Calculated properties

PbSi5 (space group C2/m), under biaxial strain of -1.2% in the (001) plane by PET-OMAD-S (machine-learned potential) (remark: without LO-TO splitting) -> highest-frequency Γ mode without LO–TO splitting 490 1/cm
Hf2GeN (space group P6_3/mmc), under biaxial strain of +1.2% in the (0001) plane by HSE06 hybrid DFT -> theoretical E_g 0.00 eV
Hf2NbCN2 (space group I4mm) by vdW-DF3-opt1 -> density of states within about 0.2 eV of the Fermi energy 0.297 states/eV per atom
HgBe2S2Se (space group R3m) by MVS -> theoretical E_g 1.32 eV
Ag2CdThTe4 (space group P2/m) by PET-MAD-S 1.6 (machine-learned potential) -> Voigt–Reuss–Hill shear modulus 13.54 GPa, modulus of elasticity (Hill average) 36.64 GPa, Poisson's ratio (Voigt–Reuss–Hill average) 0.353, longitudinal wave velocity of the polycrystalline aggregate 2.804 km s⁻¹, aggregate shear-wave velocity V_S 1.337 km s⁻¹, Debye temperature Θ_D from the average sound velocity 145.2 K
W3Zn2CdAl6 (space group Fmmm) by HSE06 hybrid DFT -> cell volume per atom 15.2 Å^3/atom
YZr2N3 (space group I4/mmm), +0.5% biaxial strain in the (001) plane by r2SCAN meta-GGA -> cell volume per atom 12.9 Å^3/atom
Mg4NbS3O2 (space group Cm) by HSE06 hybrid DFT -> theoretical E_g 0.00 eV